Calculated properties

We ran PBE+D3(BJ) on a 2D form of CdI2-type HfSe₂ (3-layer slab) and found that its E_vac − E_VBM is 5.4 eV.
When TiO₂ in P3₁21 is calculated with SevenNet-l3i5+D3(BJ) (machine-learned potential), the enthalpy of formation is -2.9 eV/atom. Experimentally, TiO2 (phase not stated) has a formation enthalpy of -944.7 kJ/mol (298 K).
We ran LDA on a (112̄0)-oriented surface of Mg₄AlSb in R3̄m (d_slab = 9.4 Å) (remark: doubtful: it includes the strain energy of another functional's geometry) and found that its specific surface energy is 0.7 J/m^2.
We ran r2SCAN+D3(BJ)-ATM on a neutral vacant oxygen site (site 1 of 3) in Al₂O₃ in R3m (supercell size: 35 atoms, chemical potential limit: O-rich) and found that its formation enthalpy is 6.2 eV.
When a neutral O interstitial in Si11C in Cm (36-atom cell, Si-rich) is calculated with r²SCAN, the formation enthalpy is -3.0 eV.
When a neutral vacant aluminum site (site 3 of 3) in ordered Ga₀.₅Al₀.₅Sb in P3m1 (cell size N_atoms = 36) is calculated with PBE (remark: doubtful), the total magnetic moment per cell is 0.970 μB.
When SrPd2AsP in Fmm2 is calculated with SCAN, the density of electronic states g(E) within roughly 0.4 eV on either side of the Fermi level is 0.408 states/eV per atom.
We ran r2SCAN+rVV10 on cobalt at the copper position in CuAu-type CuInS₂ (1 of 8 replaced) (remark: doubtful: it includes the strain energy of another functional's geometry) and found that its substitution energy is 0.8 eV.
When the (11-20) surface of rhombohedral Al4C3 in R-3m (5.0 Å film) is calculated with HSE06+D3(BJ), the conduction band minimum below the vacuum level is 4.2 eV.
We ran PBEsol on a (0 1 0)-oriented surface of anticotunnite Na₂S (d_slab = 6.5 Å) and found that its E_vac − E_VBM is 4.1 eV.
When a (1 1 0)-oriented surface of rock-salt MgSe in Fm3̄m (d_slab = 9.7 Å) is calculated with PBEsol, the E_vac − E_VBM is 4.8 eV.
When Ti₄N₄SO in Cm is calculated with PBE, the ⟨ε∞⟩ is 6.918.
When ordered Ge₀.₅Si₂.₅N₄ in Pm is calculated with PBEsol, the a is 7.680 Å, the unit cell dimension b is 2.939 Å, the unit cell dimension c is 7.703 Å and the ∠(a, c) of the conventional cell is 119.8 degrees.
When the (010) surface of MgCd3O4 in Amm2 (13.0 Å film) is calculated with r2SCAN+D3(BJ), the conduction band minimum below the vacuum level is 4.9 eV.
We ran PBE on Br substituting for Te in InTe in Fm-3m (1 in 16) and found that its a is 6.309 Å, its average distance from the impurity site to the 6 nearest atoms is 3.222 Å and its atomic volume change ΔΩ/Ω0 is 1.008 %.
We ran optB88-vdW on a 2D form of ordered Ta₀.₇₅Nb₀.₂₅S₂ in P3̄m1 (3-layer slab) and found that its vacuum work function is 5.5 eV.